| Crystal | Space group | Functional | Result |
|---|---|---|---|
| Ba1 Ga4 O8 Pb1 | Imm2 | r2SCAN | hole mass (along a) 4.8 m_e; hole mass (along b) 5.0 m_e; hole mass (along c) 10 m_e |
| Cd1 Cl8 Na2 U1 | P2/m | r2SCAN+U | hole mass (at 3° from c) 16 m_e; hole mass (at 3° from the normal to the bc plane) 40 m_e |